First-principles data

Q: What does ωB97X-D3(BJ) give for the post-reactive complex for Ni(CH2CHCH2)2 + SiCl(CH3)3 → Ni(CH2CHCH2)Cl + Si(CH2CHCH2)(CH3)3 (ligand exchange, gas phase) (total electron spin 0)?
A: The separation of the silicon and carbon atoms between which the reaction forms a bond is 1.89 angstrom and the silicon-carbon bond order from Mayer analysis for the bond that the reaction forms is 1.02.

Task: estimate the B3LYP-D4/C-PCM result for the intermediate in the aqueous cleavage of the Si-C bond of Si(OH)-CH2 at a corner of the cage Si4(CH2)6, whose other corners bear H (a cluster model of SiC) by acid hydrolysis with H3O⁺ (3 further explicit waters, etchant at 1 mol/L, dissociative path; at this point: with the bond broken and nothing in its place).
Answer: interatomic distance r(Si-C) for the bond to the departing group 4.332 angstrom